Within PBE0@PBE, WMo3Se8 (P-6m2) (+1.5% biaxial strain in the (0001) plane, other dimensions held) is found to have a theoretical band gap of 1.94 eV.